First-principles data

Within DFT (r2SCAN), a dilute Cu solute in Pd2B (Pnnm) is found to have a ΔH_sol(Cu on Pd site) of 0.64 eV, a heat of solution of copper on the palladium sublattice at the solubility limit of 0.66 eV, a ΔV per Cu-for-Pd substitution of -2.1 Å3 and a Cu–vacancy binding energy for Cu on the Pd site of 0.27 eV.